Simulation summary

Co7Ni (#71) by PBEsol+DMFT -> largest local d moment surviving at long times in the paramagnet 0.840 μB, largest instantaneous d-electron local moment 1.641 μB, quasiparticle mass enhancement 2.395
Ba3HfFe2O9 (#164), neutral barium vacancy (VBa) (site 2 of 2), calculated in a cell of 30 atoms by PBEsol+DMFT -> largest local d moment surviving at long times in the paramagnet 3.775 μB, largest instantaneous d-electron local moment 3.909 μB